{"formula": "Mo(110) with a terrace I coverage of 3.6 nm⁻²", "case": "etch step *MoI2 + *I → MoI3(g) (the Mo is an adatom, and takes I from the terrace), 1.12 nm² cell", "xc": "r²SCAN+rVV10", "Bader charge of the reacting I atom at the transition state [e]": -0.46}